Calculated properties

Compound & Space group & Functional & Computed energy gap [eV] \\
\hline
Al4Be15O21 & Cm & DFT-r2SCAN & 7.8 \\
GdLiOSe & P4/nmm & DFT-HSE06 & 3.5 \\
Cr2O8Ti & C2/m & DFT-HSE06 & 2.7 \\
CsCuAl2Te4 & Ima2 & DFT-HSE06 & 2.6 \\